Crystal	Symmetry	Case	Theory	Remark	Result
fluorinated bixbyite In2O3(111), with 10.1 F per nm²	-	recoil ejection of F from the surface, outermost F coordinated to 1 In of the surface, kicked straight out along the normal, lateral cell area 1.78 nm², 0 K	RPBE on r2SCAN geometries	not checked against measurements	single-point removal energy of neutral F with no geometry optimization 3.82 eV
reaction Mo(CH2CHCH2)Cp(CO)2* + H* → Mo(CH2CHCH2)(CO)2* + CpH* on Mo(111)	-	-	rev-vdW-DF2	this method puts whole depositions too far uphill	surface reaction energy ΔE, each adsorbate in its own cell -0.32 eV
CH2CHCH2 adsorbed on Si-terminated RhSi(011) (MnP type, axes b < a < c) carrying 6.3 preadsorbed Cl per nm²	-	slab area 1.58 × 10⁻¹⁴ cm² per cell	r2SCAN+rVV10//rev-vdW-DF2	the same calculation in rev-vdW-DF2 missed its lab check on clean surfaces	formation energy ΔEf with respect to gaseous CH4 and H2 3.09 eV; change in adsorption energy relative to the clean surface (positive = weaker binding) 0.71 eV
tetragonal (P42/nmc) HfO2 with Na on 6.25% of the cation sites and compensating vacancies on 4.69% of the O sites	-	stress-free, one quasi-random Hf30Na2O61 cell	r2SCAN	not checked against measurements; the tetragonal cell is distorted, and is tetragonal only on average	theoretical energy band gap (counting any defect levels) 4.88 eV
initially bare Cu(100), after adsorbing 11.8 F per nm²	-	removal of one surface atom as CuF2(g), 1.01 nm² cell	RPBE//r2SCAN+rVV10	not checked against measurements; a rebuilt layer, which a real surface needn't reach; an upper bound	energy of removal at the most favourable site found, using surface ligands where any are needed 1.23 eV
gaseous AlH2(tBu)	-	name: (tert-butyl)dihydridoaluminium	binary-encounter-Bethe (BEB) theory on G0W0 levels//ωB97X-D3(BJ)	not checked against measurements	total ionization cross section at an incident electron energy of 70 eV 16.1 Å²; total ionization cross section at an incident electron energy of 100 eV 15.3 Å²; total ionization cross section at an incident electron energy of 200 eV 11.7 Å²; total ionization cross section at an incident electron energy of 500 eV 6.67 Å²; total ionization cross section at an incident electron energy of 1000 eV 4.00 Å²
amorphous oxide with a metal composition of In:Ga:Zn = 10:1:1	-	In atom (bonded to 5 O; 3.32 Å from the defect) at interstitial H (charge -1; as H on metal; nearest metals Ga at 1.6 Å, In at 2.9 Å, In at 3.1 Å, Zn at 3.2 Å and In at 3.3 Å)	r2SCAN	not checked against measurements; a learned potential made the glass; the structure isn't a minimum in HSE06; usually not the lowest form at this charge; without the cell's charged background, about 0.2 eV higher per unit of positive charge; with the core hole its sign may differ	In 1s binding energy shift without final-state effects, relative to the In average in the defect-free film 0.26 eV; initial-state chemical shift of the In 1s XPS binding energy from the same atom's defect-free value 0.07 eV
P42/nmc-phase HfO2 whose cation sites are 6.25% Y and whose anion sites are 3.12% H	-	fully relaxed Hf30Y2O62H2 supercell, one special quasi-random structure	r2SCAN+rVV10	-	cell volume divided by the number of cation sites 33.15 Å^3
monoclinic HfO2	P21/c	F dopant on an O site adjacent to a Nb dopant on a Hf site, -1 charge state, spin-1/2, at the O site with 3 Hf neighbors at an average distance of 2.08 Å, near-C1 symmetry	r2SCAN on HSE06 geometries	this charge is never the stable one	sum of F atomic spin populations 0.02 electrons; sum of Hf atomic spin populations -0.10 electrons; sum of Nb atomic spin populations 0.94 electrons; sum of O atomic spin populations 0.14 electrons
amorphous In-Ga-Zn oxide (In:Ga:Zn = 3:2:1)	-	O atom (bonded to 2 In, 1 Ga and 1 Zn at 1.86 to 2.23 Å), defect-free, quenched sample 4	r2SCAN with semicore states	such values missed their lab check; a learned potential made the glass	C_Q(¹⁷O) -2.07 MHz
the reaction CO* → C* + O* on Si-terminated NiSi2(111) precovered with 7.8 CO per nm²	-	1.15 nm² cell	r2SCAN+rVV10//rev-vdW-DF2	the same calculation in rev-vdW-DF2 missed its lab check on clean surfaces' barriers; the layer has a lower arrangement that the search missed; the surface itself rearranges; the layer is metastable	transition-state level on the energy profile, with the gas-phase reactant as zero 1.00 eV; transition-state energy relative to that on the clean surface, both referenced to the gas phase -0.44 eV
β-Ga2O3	-	Fe dopant on a Ga site, charge -1, spin 2, on the Ga site with 6 O at a mean 2.00 Å, about Cs symmetry, nucleus: O with 2 Ga at 1.81 Å and 1 Fe at 2.01 Å, 2.01 Å from the atom with the most spin	r2SCAN on HSE06 geometries	in a test radical the isotropic part was over 25% off the all-electron value	isotropic ¹⁷O hyperfine constant A_iso -16.7 MHz; anisotropic part b of the ¹⁷O hyperfine interaction (A∥ = a_iso + 2b) -1.33 MHz